Relaxed structures from a DFT study of interstitial C near the interface of nitrided SiO2 on the polar faces of 4H-SiC

They can include metastable forms and reference structures, such as a clean host or a free molecule. Learned potentials proposed many of the starting structures, and made any amorphous part.

A periodic cell (C84H3N13O62Si122), relaxed in r2SCAN:
284
Lattice="11.0972 0 0 -0.4268 11.089 0 -0.4669 -0.38 26.8402" pbc="T T T"
C 7.951 0.678 0.646
C 2.019 2.047 0.731
C 3.272 7.274 0.707
C 0.19 7.931 0.694
C 10.11 2.919 0.812
C 6.326 6.5 0.767
N 4.994 1.364 0.947
C 1.197 5.042 0.872
N 8.352 8.772 0.915
N 5.392 9.55 0.891
N 10.532 10.969 0.937
N 7.084 3.587 0.986
N 4.181 4.269 0.986
N 9.235 5.809 1.022
N 2.437 10.237 0.958
Si 5.013 7.836 1.297
Si 1.978 8.537 1.341
Si 10.029 9.279 1.295
Si 7.084 9.985 1.306
Si 1.565 0.314 1.381
Si 9.716 1.12 1.354
Si 6.662 1.888 1.398
Si 3.747 2.575 1.382
Si 0.749 3.317 1.437
Si 8.764 4.12 1.447
Si 5.83 4.761 1.448
Si 2.929 5.499 1.436
Si 8.033 7.062 1.421
Si 4.126 10.743 1.382
Si -0.174 6.237 1.479
C 9.674 1.12 3.247
C 4.983 7.756 3.213
C 1.982 8.482 3.24
C 10.116 9.223 3.219
C 7.116 10.008 3.221
C 1.571 0.365 3.269
C 6.694 1.846 3.278
C 3.703 2.577 3.277
C 0.735 3.318 3.304
C 8.821 4.071 3.314
C 5.846 4.813 3.315
C 2.871 5.548 3.304
C -0.13 6.271 3.329
C 7.969 7.04 3.295
C 4.132 10.718 3.268
Si 6.265 0.124 3.903
Si 3.279 0.855 3.909
Si 0.293 1.59 3.905
Si 8.396 2.339 3.913
Si 5.414 3.078 3.921
Si 2.443 3.814 3.925
Si 10.538 4.545 3.935
Si 7.547 5.312 3.936
Si 4.573 6.047 3.916
Si 1.581 6.771 3.918
Si 9.681 7.524 3.916
Si 6.689 8.277 3.882
Si 3.7 8.99 3.877
Si 0.712 9.723 3.884
Si 8.83 10.467 3.866
C 6.27 0.122 5.8
C 3.286 0.858 5.802
C 0.297 1.592 5.793
C 8.407 2.336 5.802
C 5.425 3.08 5.807
C 2.442 3.819 5.808
C 10.544 4.553 5.813
C 7.552 5.308 5.815
C 4.574 6.047 5.804
C 1.583 6.775 5.808
C 9.684 7.521 5.803
C 6.689 8.264 5.787
C 3.706 8.988 5.785
C 0.722 9.72 5.784
C 8.832 10.463 5.771
Si 1.578 0.354 6.41
Si 9.686 1.094 6.407
Si 6.701 1.845 6.43
Si 3.722 2.585 6.424
Si 0.732 3.32 6.42
Si 8.829 4.069 6.419
Si 5.847 4.809 6.433
Si 2.871 5.548 6.424
Si -0.132 6.288 6.419
Si 7.975 7.033 6.428
Si 4.989 7.767 6.428
Si 2.003 8.497 6.43
Si 10.114 9.241 6.421
Si 7.124 9.981 6.419
Si 4.136 10.713 6.425
C 1.585 0.349 8.29
C 9.69 1.089 8.285
C 6.705 1.847 8.318
C 3.732 2.588 8.301
C 0.736 3.321 8.299
C 8.828 4.074 8.29
C 5.848 4.807 8.32
C 2.878 5.547 8.303
C -0.133 6.293 8.296
C 7.982 7.03 8.32
C 4.992 7.762 8.319
C 2.006 8.496 8.329
C 10.12 9.245 8.315
C 7.127 9.979 8.312
C 4.139 10.711 8.321
Si -0.115 -0.121 8.944
Si 7.987 0.614 8.943
Si 4.997 1.351 8.949
Si 2.035 2.063 8.899
Si 10.095 2.823 8.876
Si 7.132 3.578 8.944
Si 1.164 5.08 8.899
Si 9.268 5.79 8.94
Si 8.414 8.757 8.948
Si 4.145 4.312 8.956
Si 6.273 6.532 8.952
Si 3.289 7.264 8.964
Si 0.293 8.006 8.959
Si 5.421 9.48 8.955
Si 2.431 10.22 8.964
C 10.091 2.822 10.725
C -0.102 -0.112 10.849
C 7.994 0.619 10.839
C 4.996 1.351 10.844
C 2.049 2.053 10.76
C 7.143 3.583 10.837
C 1.169 5.091 10.76
C 9.275 5.787 10.84
C 6.281 6.532 10.846
C 8.422 8.765 10.842
C 4.152 4.313 10.864
C 3.285 7.255 10.87
C 0.286 8.002 10.867
C 5.419 9.47 10.855
C 2.429 10.214 10.877
Si 0.737 3.319 11.164
Si 9.716 1.129 11.443
Si 6.705 1.858 11.448
Si 8.87 4.051 11.444
Si 7.996 7.034 11.446
Si 1.596 0.379 11.515
Si 3.709 2.585 11.473
Si 5.871 4.809 11.484
Si 2.85 5.525 11.497
Si -0.117 6.26 11.494
Si 4.992 7.737 11.5
Si 1.991 8.479 11.497
Si 10.127 9.266 11.485
Si 7.126 9.985 11.463
Si 4.146 10.711 11.474
C 0.743 3.312 12.888
C 9.736 1.157 13.338
C 6.693 1.87 13.315
C 8.008 7.046 13.31
C 7.123 9.994 13.349
C 3.698 2.597 13.383
C 8.909 4.039 13.362
C 5.913 4.821 13.396
C 2.835 5.487 13.433
C -0.123 6.236 13.445
C 4.98 7.709 13.419
C 1.979 8.466 13.382
C 10.129 9.298 13.396
C 4.148 10.697 13.366
C 1.605 0.402 13.512
Si 0.367 1.824 13.913
Si 8.418 2.348 13.924
Si 2.222 3.721 13.903
Si -0.367 4.368 13.911
Si 7.67 5.319 13.932
Si 3.696 8.967 13.937
Si 8.821 10.539 13.946
Si 6.271 0.146 13.954
Si 3.349 0.875 14.024
Si 5.435 3.118 13.992
Si 9.689 7.569 13.964
Si 6.709 8.25 13.98
Si 4.562 5.952 14.058
Si 1.571 6.709 14.082
Si 0.737 9.726 14.087
C 0.741 3.288 15.21
O 7.956 5.445 15.548
H 6.72 8.245 15.462
O 3.67 0.961 15.648
O 8.411 2.188 15.563
O 3.506 8.915 15.562
O 8.582 10.726 15.581
N 6.331 0.399 15.698
O 4.568 5.678 15.7
N 9.525 7.765 15.676
N 5.402 3.101 15.752
N 0.771 9.4 15.837
N 1.627 6.754 15.857
Si 7.957 0.748 16.186
Si 5.095 1.461 16.296
H 0.726 3.263 16.299
Si 2.161 8.379 16.294
Si 8.99 6.317 16.439
Si 5.035 4.494 16.731
O 10.352 5.432 16.723
Si -0.598 8.762 16.707
Si 0.615 6.233 17.189
O 6.145 5.17 17.717
O 8.221 6.793 17.75
O 0.052 7.673 17.735
O 7.985 0.872 17.761
O 3.939 3.934 17.828
O 2.666 8.241 17.806
O 9.775 9.687 17.82
O 4.972 1.528 17.913
Si 6.863 6.379 18.509
O 1.15 5.631 18.622
O 5.915 7.692 18.628
Si 4.003 2.574 18.72
O 0.251 0.68 18.835
O 2.523 1.941 18.796
O 2.025 10.345 19.097
Si 7.634 0.385 19.247
Si 10.012 10.47 19.209
Si 2.483 8.804 19.293
O 6.025 10.36 19.253
Si 1.764 0.687 19.425
Si 5.531 8.864 19.682
O 8.998 -0.265 19.794
O 7.412 5.9 19.944
Si 0.679 6.372 20.03
O 3.945 8.839 19.98
O 7.383 1.736 20.089
O 10.132 6.253 20.11
O 1.464 7.817 20.091
O 4.534 2.754 20.225
O -0.328 9.792 20.511
Si 8.789 5.553 20.725
O 8.884 3.921 20.753
O 1.664 0.756 21.05
O 6.282 8.478 21.053
Si 7.874 2.754 21.259
O 1.159 5.645 21.403
Si 5.096 2.611 21.73
Si 0.313 10.684 21.734
O 6.499 3.425 21.813
O 5.462 1.089 22.171
O 8.574 6.087 22.226
O 7.622 10.453 22.157
O 8.606 1.91 22.431
Si 6.633 9.209 22.431
O 10.616 0.286 22.495
O 3.978 3.111 22.765
O 1.236 9.902 22.808
Si 9.065 0.417 22.856
Si 1.268 5.758 23.008
O 5.306 9.777 23.151
O 7.336 8.149 23.38
Si 5.293 0.194 23.508
O 1.821 4.349 23.549
Si 7.722 6.597 23.479
O 2.318 6.901 23.456
O 6.383 5.703 23.668
O -0.122 6.075 23.755
O 3.733 0.188 23.858
Si 3.179 3.655 24.047
Si 2.03 10.345 24.158
C 8.892 -0.227 24.651
O 4.571 7.314 24.695
O 6.19 0.733 24.768
O 4.189 4.679 24.786
Si 5.286 5.862 24.834
O 8.612 6.538 24.808
Si 2.972 7.507 24.796
O 2.551 9.042 24.935
O 9.188 9.94 24.983
O 1.519 0.13 25.13
O 2.656 2.526 25.084
Si 10.087 6.016 25.108
O -0.045 2.149 25.224
O 8.311 2.196 25.325
O 9.898 4.426 25.459
Si 7.586 0.728 25.625
Si 1.433 1.644 25.696
Si 9.719 2.861 25.829
O 2.517 6.686 26.129
O -0.305 7.091 26.136
O 6.117 5.859 26.215
H 0.772 4.67 26.621

A periodic cell (C84H3N13O62Si122, charge -2), relaxed in r2SCAN:
284
Lattice="11.0972 0 0 -0.4268 11.089 0 -0.4669 -0.38 26.8402" pbc="T T T"
Si 9.873 9.484 0.178
C 0.128 8.003 0.426
C 7.921 0.708 0.658
C 1.994 2.081 0.725
C 3.241 7.315 0.706
C 10.08 2.946 0.79
C 6.287 6.557 0.774
N 8.286 8.822 0.801
N 4.96 1.404 0.943
C 1.155 5.101 0.86
N 5.344 9.591 0.892
N 2.399 10.291 0.94
N 10.512 11.032 0.866
N 7.047 3.631 0.976
N 4.144 4.313 0.985
N 9.186 5.862 0.982
Si 9.689 1.141 1.323
Si 4.974 7.887 1.314
Si 1.903 8.596 1.268
Si 7.06 10.025 1.283
Si 1.507 0.342 1.373
Si 6.641 1.918 1.37
Si 3.714 2.612 1.372
Si 0.711 3.361 1.41
Si 8.738 4.162 1.405
Si 5.8 4.804 1.435
Si 2.887 5.544 1.431
Si -0.236 6.343 1.401
Si 8.016 7.145 1.394
Si 4.087 10.785 1.371
C 9.656 1.149 3.232
C 4.957 7.797 3.224
C 1.947 8.519 3.197
C 7.094 10.034 3.208
C 1.536 0.399 3.262
C 6.669 1.883 3.266
C 3.677 2.615 3.273
C 0.707 3.356 3.288
C 8.797 4.112 3.287
C 5.819 4.852 3.308
C 2.841 5.586 3.301
C -0.161 6.331 3.278
C 7.948 7.09 3.278
C 4.101 10.757 3.262
C 10.092 9.261 3.357
Si 8.839 10.471 3.835
Si 6.247 0.153 3.878
Si 3.242 0.888 3.891
Si 0.261 1.621 3.885
Si 8.382 2.37 3.882
Si 5.392 3.112 3.904
Si 2.413 3.85 3.907
Si 10.515 4.6 3.89
Si 7.53 5.361 3.905
Si 4.545 6.085 3.904
Si 1.543 6.819 3.882
Si 9.667 7.605 3.896
Si 6.672 8.318 3.87
Si 3.659 9.025 3.852
Si 0.645 9.744 3.862
C 6.247 0.153 5.79
C 3.264 0.892 5.795
C 0.275 1.622 5.789
C 8.386 2.371 5.787
C 5.403 3.112 5.799
C 2.418 3.851 5.8
C 10.524 4.588 5.79
C 7.529 5.34 5.8
C 4.551 6.078 5.799
C 1.556 6.811 5.792
C 9.656 7.529 5.814
C 6.672 8.296 5.787
C 3.683 9.018 5.774
C 0.725 9.757 5.794
C 8.795 10.508 5.779
Si 1.558 0.38 6.398
Si 9.66 1.122 6.392
Si 6.683 1.875 6.408
Si 3.7 2.616 6.406
Si 0.707 3.349 6.397
Si 8.81 4.102 6.392
Si 5.828 4.841 6.413
Si 2.844 5.582 6.403
Si -0.159 6.32 6.404
Si 7.96 7.061 6.417
Si 4.971 7.801 6.41
Si 1.981 8.533 6.417
Si 10.094 9.271 6.375
Si 7.108 10.017 6.407
Si 4.114 10.743 6.404
C 1.567 0.379 8.291
C 9.673 1.119 8.285
C 6.689 1.873 8.311
C 3.714 2.614 8.295
C 0.718 3.35 8.293
C 8.812 4.101 8.279
C 5.832 4.834 8.313
C 2.86 5.573 8.295
C -0.146 6.317 8.294
C 7.962 7.054 8.323
C 4.974 7.788 8.315
C 1.991 8.519 8.33
C 10.103 9.271 8.304
C 7.107 10.004 8.314
C 4.121 10.737 8.315
Si -0.134 -0.098 8.929
Si 7.972 0.638 8.932
Si 4.981 1.376 8.935
Si 2.017 2.09 8.887
Si 10.078 2.849 8.866
Si 7.117 3.603 8.93
Si 4.129 4.337 8.94
Si 1.148 5.105 8.888
Si 9.253 5.816 8.928
Si 6.257 6.558 8.942
Si 0.274 8.034 8.944
Si 8.4 8.783 8.935
Si 5.404 9.505 8.945
Si 3.272 7.288 8.953
Si 2.413 10.245 8.951
C 10.078 2.844 10.725
C -0.117 -0.091 10.849
C 7.98 0.639 10.839
C 4.985 1.371 10.841
C 2.037 2.075 10.756
C 7.13 3.603 10.835
C 1.158 5.11 10.758
C 9.263 5.806 10.84
C 6.268 6.55 10.846
C 8.409 8.785 10.841
C 4.14 4.332 10.859
C 3.274 7.274 10.868
C 0.272 8.023 10.865
C 5.406 9.489 10.856
C 2.417 10.235 10.874
Si 0.724 3.34 11.156
Si 9.702 1.149 11.441
Si 6.694 1.877 11.445
Si 8.858 4.069 11.442
Si 7.984 7.054 11.439
Si 1.584 0.399 11.504
Si 3.697 2.604 11.463
Si 5.858 4.827 11.479
Si 2.84 5.543 11.487
Si -0.128 6.281 11.485
Si 4.98 7.755 11.494
Si 1.98 8.499 11.486
Si 10.114 9.286 11.48
Si 7.115 10.004 11.458
Si 4.134 10.731 11.467
C 0.732 3.327 12.884
C 9.725 1.172 13.348
C 6.685 1.884 13.321
C 8 7.06 13.31
C 3.688 2.611 13.38
C 8.899 4.049 13.371
C 5.904 4.832 13.4
C 2.828 5.5 13.428
C -0.13 6.251 13.444
C 4.971 7.72 13.421
C 1.974 8.483 13.375
C 10.12 9.313 13.4
C 7.115 10.009 13.351
C 4.141 10.714 13.365
C 1.596 0.416 13.512
Si 0.359 1.837 13.909
Si 8.406 2.356 13.945
Si 2.213 3.736 13.895
Si -0.374 4.383 13.908
Si 7.663 5.334 13.932
Si 3.691 8.981 13.931
Si 6.264 0.158 13.957
Si 3.34 0.888 14.022
Si 5.424 3.127 13.993
Si 9.681 7.583 13.963
Si 6.701 8.264 13.978
Si 8.811 10.552 13.958
Si 4.553 5.96 14.064
Si 1.568 6.725 14.072
Si 0.732 9.737 14.083
C 0.738 3.3 15.205
O 7.956 5.463 15.548
H 6.713 8.256 15.46
O 3.659 0.968 15.65
O 8.395 2.183 15.589
O 3.511 8.927 15.558
O 8.568 10.732 15.597
N 6.322 0.4 15.705
O 4.555 5.668 15.709
N 9.525 7.773 15.68
N 5.388 3.098 15.753
N 1.643 6.765 15.847
N 0.779 9.401 15.832
Si 7.941 0.742 16.226
Si 5.085 1.46 16.302
H 0.726 3.274 16.294
Si 2.17 8.391 16.295
Si 9.004 6.318 16.439
Si 5.037 4.485 16.74
O 10.369 5.427 16.687
Si -0.579 8.754 16.708
Si 0.632 6.223 17.167
O 6.176 5.146 17.692
O 0.061 7.65 17.729
O 7.952 0.837 17.809
O 8.266 6.762 17.777
O 2.668 8.275 17.809
O 9.837 9.691 17.825
O 4.986 1.514 17.92
O 3.97 3.918 17.866
O 1.183 5.592 18.575
Si 6.94 6.276 18.556
Si 4.073 2.569 18.78
O 6.013 7.588 18.765
O 0.339 0.641 18.866
O 2.599 1.932 18.93
O 2.121 10.331 19.215
Si 10.091 10.433 19.239
Si 7.692 0.321 19.321
Si 2.529 8.766 19.331
O 6.086 10.283 19.331
Si 1.826 0.665 19.526
Si 5.6 8.785 19.788
O 8.64 10.743 19.793
O 7.531 5.618 19.897
Si 0.741 6.282 20.021
O 3.997 8.732 19.996
O 1.491 7.75 20.073
O 7.518 1.641 20.224
O 4.697 2.769 20.244
O 10.204 6.086 20.162
O -0.247 9.749 20.53
Si 8.859 5.386 20.805
O 9.012 3.77 21.022
O 1.654 0.743 21.136
O 6.308 8.417 21.172
O 1.316 5.541 21.342
Si 8.008 2.558 21.497
Si 5.194 2.549 21.778
Si 0.357 10.611 21.805
O 6.623 3.288 21.963
O 5.468 1.004 22.17
O 8.533 6.108 22.197
O 7.822 10.255 22.236
O 10.683 0.103 22.645
Si 6.702 9.157 22.555
O 8.666 1.656 22.657
O 4.043 3.07 22.766
O 1.356 9.825 22.807
Si 1.307 5.666 22.958
Si 9.162 0.153 23.197
O 5.376 9.776 23.22
O 1.904 4.301 23.537
Si 7.722 6.517 23.517
O 2.216 6.894 23.464
O 7.252 8.034 23.525
Si 5.35 0.186 23.578
O -0.161 5.878 23.572
O 6.433 5.558 23.711
O 3.779 0.157 23.901
Si 3.238 3.581 24.063
Si 2.085 10.311 24.188
O 4.551 7.216 24.486
O 6.19 0.788 24.818
O 4.237 4.589 24.827
Si 5.291 5.81 24.818
O 8.679 6.469 24.794
Si 2.98 7.463 24.763
C 9.005 -0.283 24.958
Si 10.149 5.896 24.994
O 2.593 9 24.967
O 1.533 0.093 25.124
O 2.682 2.458 25.075
O -0.018 2.158 25.197
O 8.221 2.266 25.314
O 9.919 4.358 25.424
O 9.09 9.521 25.451
Si 7.678 0.688 25.608
Si 1.424 1.615 25.691
Si 9.688 2.786 25.787
O -0.114 6.947 25.944
O 2.651 6.638 26.122
O 6.073 5.963 26.212
H 0.758 4.698 26.612

A periodic cell (C84H3N13O62Si122, charge +2), relaxed in HSE06:
284
Lattice="11.0972 0 0 -0.4268 11.089 0 -0.4669 -0.38 26.8402" pbc="T T T"
C 7.962 0.646 0.659
C 2.032 2.035 0.746
C 3.277 7.268 0.714
C 0.184 7.906 0.709
C 10.103 2.889 0.804
C 6.326 6.495 0.772
C 1.191 5.029 0.874
N 8.359 8.765 0.922
N 5.396 9.534 0.911
N 10.525 10.942 0.924
N 5.001 1.351 0.957
N 7.089 3.568 0.977
N 4.183 4.257 0.997
N 9.237 5.795 1.029
N 2.441 10.22 0.965
Si 5.011 7.822 1.333
Si 1.577 0.296 1.397
Si 9.734 1.103 1.389
Si 6.649 1.887 1.427
Si 3.756 2.568 1.411
Si 0.754 3.304 1.447
Si 2.93 5.489 1.446
Si 8.034 7.043 1.441
Si 1.98 8.519 1.363
Si 10.036 9.249 1.355
Si 7.076 9.947 1.354
Si 4.127 10.727 1.409
Si 8.767 4.109 1.46
Si 5.83 4.752 1.458
Si -0.174 6.219 1.506
C 4.984 7.747 3.232
C 10.118 9.213 3.245
C 7.119 9.998 3.241
C 1.57 0.354 3.274
C 9.676 1.107 3.259
C 6.701 1.833 3.287
C 3.707 2.568 3.29
C 0.734 3.307 3.306
C 8.825 4.059 3.317
C 5.851 4.803 3.318
C 2.871 5.54 3.309
C -0.129 6.26 3.345
C 7.971 7.032 3.305
C 1.982 8.472 3.252
C 4.133 10.709 3.282
Si 6.263 0.115 3.923
Si 3.28 0.846 3.925
Si 0.299 1.582 3.92
Si 8.4 2.332 3.929
Si 5.417 3.072 3.935
Si 2.444 3.808 3.936
Si 10.54 4.535 3.949
Si 7.55 5.303 3.947
Si 4.574 6.036 3.93
Si 1.583 6.762 3.935
Si 9.682 7.51 3.938
Si 6.688 8.264 3.905
Si 3.7 8.98 3.897
Si 0.718 9.714 3.906
Si 8.832 10.457 3.892
C 6.271 0.118 5.809
C 3.287 0.854 5.809
C 0.299 1.587 5.8
C 8.409 2.331 5.808
C 5.429 3.075 5.812
C 2.443 3.815 5.812
C 10.545 4.547 5.82
C 7.554 5.303 5.82
C 4.576 6.041 5.81
C 1.585 6.771 5.816
C 9.684 7.516 5.814
C 6.691 8.259 5.797
C 3.707 8.984 5.795
C 0.725 9.716 5.793
C 8.833 10.459 5.782
Si 1.58 0.35 6.42
Si 9.688 1.091 6.417
Si 6.703 1.842 6.44
Si 3.723 2.582 6.431
Si 0.734 3.316 6.429
Si 8.83 4.065 6.427
Si 5.849 4.806 6.443
Si 2.873 5.544 6.433
Si -0.13 6.283 6.428
Si 7.976 7.028 6.44
Si 4.989 7.763 6.439
Si 2.005 8.493 6.443
Si 10.117 9.237 6.434
Si 7.125 9.978 6.431
Si 4.136 10.709 6.437
C 1.587 0.35 8.294
C 9.692 1.09 8.288
C 6.707 1.849 8.322
C 3.734 2.59 8.305
C 0.739 3.322 8.304
C 8.828 4.075 8.293
C 5.849 4.808 8.325
C 2.88 5.548 8.307
C -0.132 6.294 8.299
C 7.982 7.03 8.325
C 4.992 7.763 8.325
C 2.008 8.497 8.335
C 10.122 9.245 8.32
C 7.127 9.98 8.317
C 4.14 10.713 8.328
Si -0.112 -0.119 8.945
Si 7.988 0.616 8.945
Si 2.038 2.064 8.9
Si 10.096 2.826 8.875
Si 7.132 3.58 8.948
Si 1.166 5.083 8.901
Si 9.27 5.792 8.943
Si 8.415 8.758 8.949
Si 4.998 1.353 8.954
Si 4.145 4.314 8.962
Si 6.273 6.534 8.957
Si 3.289 7.266 8.971
Si 0.296 8.006 8.961
Si 5.421 9.481 8.959
Si 2.432 10.221 8.971
C 10.092 2.829 10.72
C -0.099 -0.105 10.845
C 7.995 0.626 10.837
C 4.998 1.358 10.847
C 2.053 2.059 10.759
C 7.143 3.589 10.839
C 1.171 5.1 10.759
C 9.276 5.793 10.84
C 6.279 6.539 10.849
C 8.422 8.771 10.839
C 4.151 4.321 10.868
C 3.283 7.263 10.877
C 0.288 8.006 10.865
C 5.419 9.476 10.856
C 2.431 10.22 10.882
Si 0.739 3.327 11.15
Si 9.719 1.138 11.43
Si 6.707 1.865 11.445
Si 8.872 4.058 11.439
Si 7.996 7.041 11.438
Si 1.599 0.389 11.513
Si 3.711 2.594 11.472
Si 5.87 4.816 11.481
Si 2.848 5.534 11.5
Si -0.117 6.267 11.491
Si 4.99 7.745 11.501
Si 1.988 8.488 11.498
Si 10.131 9.27 11.468
Si 7.126 9.992 11.452
Si 4.149 10.719 11.473
C 0.746 3.326 12.874
C 9.743 1.167 13.323
C 6.697 1.881 13.32
C 8.008 7.057 13.304
C 7.126 10.004 13.339
C 3.7 2.614 13.385
C 8.913 4.049 13.358
C 5.915 4.833 13.394
C 2.829 5.501 13.441
C -0.126 6.248 13.446
C 4.975 7.722 13.425
C 1.97 8.484 13.39
C 10.134 9.303 13.372
C 4.155 10.71 13.369
C 1.608 0.419 13.509
Si 6.281 0.155 13.947
Si 0.37 1.84 13.895
Si 8.427 2.356 13.91
Si 2.218 3.736 13.893
Si -0.365 4.379 13.895
Si 7.673 5.33 13.919
Si 9.688 7.583 13.947
Si 3.69 8.982 13.937
Si 8.834 10.54 13.898
Si 3.357 0.89 14.017
Si 5.437 3.132 13.984
Si 6.709 8.261 13.968
Si 4.56 5.963 14.052
Si 1.564 6.729 14.084
Si 0.725 9.752 14.076
C 0.735 3.302 15.188
H 6.726 8.263 15.45
O 7.962 5.456 15.539
O 8.634 10.698 15.543
O 3.703 0.974 15.641
O 8.446 2.176 15.557
O 3.472 8.96 15.561
N 6.372 0.407 15.713
O 4.568 5.684 15.698
N 9.512 7.794 15.667
N 5.423 3.117 15.754
N 0.721 9.46 15.847
N 1.6 6.809 15.866
Si 8.018 0.721 16.128
Si 5.122 1.478 16.276
H 0.716 3.28 16.276
Si 2.119 8.437 16.28
Si 8.986 6.34 16.416
Si 5.047 4.511 16.72
O 10.346 5.478 16.744
Si 10.447 8.809 16.7
Si 0.59 6.306 17.194
O 8.223 0.729 17.722
O 6.134 5.21 17.727
O 8.213 6.828 17.723
O 0.02 7.748 17.745
O 3.972 3.943 17.84
O 2.628 8.327 17.8
O 4.993 1.529 17.905
O 9.674 9.705 17.891
Si 6.841 6.453 18.458
O 5.898 7.778 18.538
O 1.126 5.716 18.637
Si 4.016 2.577 18.699
O 0.229 0.733 18.833
O 2.518 1.972 18.769
Si 7.572 0.511 19.131
O 1.993 10.396 19.164
O 6.087 10.417 19.228
Si 10.029 10.523 19.2
Si 2.485 8.858 19.289
Si 1.755 0.749 19.423
Si 5.538 8.914 19.615
O 7.264 1.925 19.796
O 7.367 6.101 19.943
O 3.968 8.93 19.945
O 9.016 0.015 20.035
Si 0.67 6.456 20.038
O 10.117 6.424 20.117
O 1.487 7.884 20.121
O 4.498 2.688 20.233
O 8.827 4.076 20.504
O -0.375 9.832 20.508
Si 8.764 5.707 20.653
O 1.59 0.834 21.048
Si 7.81 2.929 20.968
O 6.355 8.563 20.961
O 1.103 5.701 21.41
Si 5.108 2.622 21.715
O 6.489 3.488 21.696
Si 0.313 10.722 21.728
Si 9.058 0.399 21.762
O 8.644 1.918 21.93
O 5.571 1.129 22.192
O 8.561 6.064 22.209
O 10.494 0.223 22.424
Si 6.588 9.173 22.408
O 7.589 10.464 22.371
O 4.037 3.099 22.79
O 1.216 9.977 22.818
Si 1.25 5.745 23.014
O 5.232 9.74 23.043
O 7.289 8.11 23.342
Si 5.318 0.165 23.46
O 1.864 4.335 23.478
Si 7.714 6.557 23.468
O 2.26 6.912 23.481
O 6.391 5.663 23.687
O 3.769 0.222 23.826
O -0.128 5.98 23.808
Si 3.2 3.659 24.043
Si 2.068 10.38 24.157
O 4.564 7.305 24.624
O 6.29 0.53 24.744
O 4.186 4.687 24.794
Si 5.279 5.866 24.839
O 8.623 6.565 24.781
Si 2.972 7.514 24.789
O 9.287 9.626 24.833
O 2.59 9.065 24.887
O 1.555 0.149 25.131
O 2.694 2.534 25.083
Si 10.058 5.96 25.142
C 8.452 10.315 25.078
O 8.485 1.909 25.209
O 0.029 2.183 25.226
O 9.772 4.365 25.445
Si 7.554 0.688 25.705
Si 1.487 1.66 25.723
Si 9.759 2.796 25.827
O 2.544 6.731 26.142
O 6.09 5.904 26.221
O -0.347 7.054 26.164
H 0.763 4.664 26.623
